DFT results

- reaction in water of the HF2⁻ anion with the silicon nitride model compound Si(NH2)2F-NHSiH3 to break the Si–N bond, plus 6 explicit H2O, etchant conc. 1 M, proceeding associatively: ωB97M-V/C-PCM//B3LYP-D4 (remark: this method missed its lab check) free energy of the Si–N bond-breaking transition state TS4 relative to the isolated reactants at 25 °C 25.2 kJ/mol, G_rel of the product complex (25 °C, reference: infinitely separated reactants) -53.0 kJ/mol
- OH⁻-mediated Si–N bond scission in the SiCN model cluster Si(OH)3-NHCH3 in water, plus 3 explicit H2O, etchant conc. 1 M, proceeding associatively: DLPNO-CCSD(T)/CBS//B3LYP-D4 plus ωB97M-V/SMD solvation (remark: this method missed its lab check) free energy of the Si–N bond-breaking transition state TS4 relative to the isolated reactants at 25 °C -12.2 kJ/mol, G_rel of the product complex (25 °C, reference: infinitely separated reactants) -57.3 kJ/mol
- Si(NH2)2F-NH2 + H3O⁺ acid hydrolysis reaction in water (Si–N cleavage, silicon nitride cluster model), plus 3 explicit H2O, etchant conc. 1 M, proceeding associatively: PBE0-D3(BJ)/SMD//B3LYP-D4 (remark: this method missed its lab check; the vibrations don't confirm a saddle) ΔG(TS4) vs. separated reactants (Si-O formation, 25 °C) -38.1 kJ/mol
- Nb–O bond cleavage in NbO(OH)2-ONbO(OH)2 (a cluster model of Nb2O5) by H2O2 in aqueous solution with the reagent's O–O bond left intact, 3 additional explicit water molecules, 1 M etchant, pathway in which the metal first binds the incoming group: ωB97M-V/C-PCM//B3LYP-D4 (remark: this method missed its lab check; no saddle was found, so a constrained structure stands in for it; includes the metal's uptake of water; the metal may hold too few waters; forms with a further bridge, which can be much lower, were left out) free energy of the Nb–O bond-breaking transition state TS4 relative to the isolated reactants at 25 °C -31.3 kJ/mol
- H3O⁺-assisted cleavage of the Si–N bond by HF in water for the Si(CH3)(NH2)2-NHSiH3 cluster model of SiCN, reactants plus 3 explicit H2O, preformed etchant complex conc. 1 M, associative mechanism: PBE0-D3(BJ)/SMD//B3LYP-D4 (remark: this method missed its lab check; no saddle was found, so a constrained structure stands in for it) free energy of the Si–N bond-breaking transition state TS4 relative to the isolated reactants at 25 °C -63.5 kJ/mol
- aqueous cleavage of the Si-N bond of Si(OH)3-NHSiH3 (a cluster model of silicon nitride) by HO2⁻ (keeping its O-O bond), plus 3 explicit H2O, etchant conc. 1 M, proceeding associatively: r2SCAN-D4/SMD//B3LYP-D4 (remark: this method missed its lab check; in ωB97M-V/SMD it lies below a neighboring minimum, so is no barrier from that side) free energy of the Si–N bond-breaking transition state TS4 relative to the isolated reactants at 25 °C 10.4 kJ/mol
- H3O⁺-assisted cleavage of the Si–O bond by HF in water for the Si(OH)3-OSi(OH)3 cluster model of SiO2, reactants plus 3 explicit H2O, preformed etchant complex conc. 1 M, associative mechanism: r2SCAN-D4/SMD//B3LYP-D4 (remark: this method missed its lab check; in ωB97M-V/SMD it lies below a neighboring minimum, so is no barrier from that side) free energy of the Si–O bond-breaking transition state TS4 relative to the isolated reactants at 25 °C 34.8 kJ/mol
- reaction in water of the HF2⁻ anion with the silicon nitride model compound SiF3-N(SiH3)2 to break the Si–N bond, plus 3 explicit H2O, etchant conc. 1 M, proceeding associatively: ωB97M-V/C-PCM//B3LYP-D4 (remark: this method missed its lab check) free energy of the Si–N bond-breaking transition state TS4 relative to the isolated reactants at 25 °C -42.2 kJ/mol, G_rel of the product complex (25 °C, reference: infinitely separated reactants) -74.6 kJ/mol
- aqueous cleavage of the Si-Si bond of SiH(OSiH3)2-SiH3 (a cluster model of silicon's native oxide) by F⁻, plus 3 explicit H2O, etchant conc. 1 M, proceeding associatively: ωB97M-V/SMD//B3LYP-D4 (remark: this method missed its lab check) Gibbs free energy of the fourth transition state (H transfer) relative to the separated reactants at 25 °C 47.2 kJ/mol, G_rel of the product complex (25 °C, reference: infinitely separated reactants) -93.6 kJ/mol
- aqueous cleavage of the Hf-O bond of Hf(OH)3-OZr(OH)3 (a cluster model of doped or mixed HfO2) by H3PO4, 3 additional explicit water molecules, 1 M etchant, pathway in which the metal first binds the incoming group: r2SCAN-D4/SMD//B3LYP-D4 (remark: this method missed its lab check; in ωB97M-V/SMD it lies below a neighboring minimum, so is no barrier from that side; includes the metal's uptake of water; the metal may hold too few waters; forms with a further bridge, which can be much lower, were left out) ΔG(TS4) vs. separated reactants (2 H transfers, 25 °C) -104.3 kJ/mol, G_rel of the 5th TS (Hf-O bond scission, T = 25 °C, referenced to separated reactants) -83.9 kJ/mol
- Ge-Si bond oxidation in an aqueous medium with H2O2 as the oxidizing agent (SiGe represented by a Ge(OH)3-SiH3 cluster), extra explicit H2O: 3, etchant: 1 mol/L, reaction type: multistep oxidation: PBE0-D3(BJ)/SMD//B3LYP-D4 (remark: this method missed its lab check; in ωB97M-V/SMD it lies below a neighboring minimum, so is no barrier from that side) Gibbs free energy of TS4 (Si–O cleavage and H transfer) relative to the separated reactants at 25 °C 31.1 kJ/mol
- H3PO4-promoted Si–N hydrolysis of the silicon nitride model cluster Si(NH2)3-NHSi(OH)3 in water, plus 3 explicit H2O, etchant conc. 1 M, proceeding associatively: ωB97M-V/SMD//B3LYP-D4 (remark: this method missed its lab check) ΔG(TS4) vs. separated reactants (Si-O formation, 25 °C) -37.4 kJ/mol, ΔG_IM4 relative to the sum of the isolated reactants (adduct, T = 25 °C) -71.2 kJ/mol, G(TS5) − G(separated reactants) at 25 °C for the step with 2 H transfers -60.0 kJ/mol, Gibbs free energy at 25 °C of adduct intermediate Int5 referenced to the infinitely separated reactants -105.1 kJ/mol, free energy of the sixth transition state (Si-O bond breaking) relative to the isolated reactants at 25 °C -30.5 kJ/mol, ΔG(isolated reactants → adduct IM6) at 25 °C -67.7 kJ/mol
- Si–O bond cleavage in SiF3-OSi(OH)3 (SiO2 cluster model) by OH⁻ and N(CH3)4⁺ in aqueous solution, reactants plus 3 explicit H2O, preformed etchant complex conc. 1 M, associative mechanism: r2SCAN-D4/SMD//B3LYP-D4 (remark: this method missed its lab check; the vibrations don't confirm a saddle) free energy of the Si–O bond-breaking transition state TS4 relative to the isolated reactants at 25 °C -38.0 kJ/mol
- the aqueous cleavage of the Si-O bond of Si(NHSiH3)(OSiH3)(OH)-OSiH3 (a cluster model of silicon oxynitride) by acid hydrolysis with H3O⁺, 3 further explicit waters, etchant at 1 mol/L, associative path: r2SCAN-D4/SMD//B3LYP-D4 (remark: this method missed its lab check) free energy of the Si–O bond-breaking transition state TS4 relative to the isolated reactants at 25 °C 59.8 kJ/mol, G_rel of the product complex (25 °C, reference: infinitely separated reactants) 43.1 kJ/mol
- aqueous silicon nitride etch step in which water breaks the Si-N bond of the model cluster Si(NH2)2F-NHSiH3 with the help of ethylene diamine, plus 3 explicit H2O, etchant conc. 1 M, proceeding associatively: r2SCAN-D4/SMD//B3LYP-D4 (remark: this method missed its lab check; in ωB97M-V/SMD it lies below a neighboring minimum, so is no barrier from that side) free energy of the Si–N bond-breaking transition state TS4 relative to the isolated reactants at 25 °C 11.9 kJ/mol
- H3O⁺-assisted cleavage of the Si–O bond by HF in water for the SiF3-OSi(OSiH3)3 cluster model of SiO2, reactants plus 3 explicit H2O, preformed etchant complex conc. 1 M, associative mechanism: ωB97M-V/C-PCM//B3LYP-D4 (remark: this method missed its lab check) free energy of the Si–O bond-breaking transition state TS4 relative to the isolated reactants at 25 °C 67.0 kJ/mol, G_rel of the product complex (25 °C, reference: infinitely separated reactants) 55.7 kJ/mol
- rupture of the Si–O bond of Si(NH2)2(OH)-OSiH3 (a model cluster for silicon oxynitride) by a water molecule with the aid of H3PO4 in aqueous solution, plus 3 explicit H2O, etchant conc. 1 M, proceeding associatively: ωB97M-V/C-PCM//B3LYP-D4 (remark: this method missed its lab check; in ωB97M-V/SMD it lies below a neighboring minimum, so is no barrier from that side) Gibbs free energy of the fourth transition state (H transfer) relative to the separated reactants at 25 °C -42.5 kJ/mol, Gibbs energy of the seventh transition state relative to the separated reactants (H transfer, 25 °C) -23.7 kJ/mol, Gibbs energy of the eighth transition state relative to the separated reactants (H transfer, 25 °C) -18.0 kJ/mol
- neutral Si–N bond hydrolysis in Si(CH3)(NH2)2–NHSiH3 (SiCN cluster model) in water, microsolvated by 3 additional waters, in pure water, associative channel: LC-ωPBE-D3(BJ)/SMD//B3LYP-D4 (remark: this method missed its lab check) free energy of the Si–N bond-breaking transition state TS4 relative to the isolated reactants at 25 °C 17.6 kJ/mol, G_rel of the product complex (25 °C, reference: infinitely separated reactants) -40.2 kJ/mol